Simulation summary

According to r2SCAN, a vacancy of W in 2H-WSe2 (P63/mmc) (2H polytype, at the measured lattice, charge 0) (remark: the ground state's spin is unsure) has an avg. Bader charge (6 Se sites, 2.5 Å from defect center) of -0.47 e, an avg. Bader charge (6 W sites, 3.3 Å from defect center) of 1.17 e and an avg. Bader charge (4 Se sites, 4.1 Å from defect center) of -0.54 e.

At the r2SCAN level, Se substituting for Ru at the I1 intrinsic stacking fault on (0001) in Ru (P6<sub>3</sub>/mmc) shows a QTAIM charge of Se in the site adjacent to the fault plane of -0.37 e, a d<sub>min</sub>(Se–X) at the site nearest the fault plane, X = any neighboring atom of 2.69 Å, a Bader charge of Se far from the fault of -0.34 e, a shortest bond length of Se in the bulk-like region away from the fault of 2.651 Å and a relaxation volume far from the fault of 2.6 Å^3.